Calculated properties

r2SCAN meta-GGA gives the (10-10) trigonal WO3 surface in P31m, trigonal an ionisation energy of 8.59 eV.